At the r²SCAN level, SrCaSnO4 (strontium calcium tin oxide) (Pmc21) shows a theoretical bandgap energy of 3.29 eV.
At the PBEsol level, Zn5STe4 (R3m) shows a theoretical bandgap energy of 0.50 eV.
At the HSE06 level, In2Ga2AlAs5 (indium gallium aluminum arsenide) (R3m) (fixed In2Ga2AlP5 cell) shows a theoretical bandgap energy of 1.30 eV.
According to HSE06, FrYTe2 (francium yttrium telluride) (P63/mmc) has a theoretical bandgap energy of 2.05 eV.